Computed values

formula & system & theory & remark & quadrupole coupling eQVzz/h of ⁹¹Zr [MHz] \\
\hline
monoclinic zirconium(IV) oxide & Cl–Y complex (ClO–YZr), charge -1, spin 1/2, on the O site with 3 Zr at a mean 2.09 Å, about C1 symmetry, nucleus: Zr with 7 O at 2.06 to 2.29 Å, 5.56 Å from the atom with the most spin & DD-PBE0 on HSE06 geometries & not checked against measurements & -25.7 \\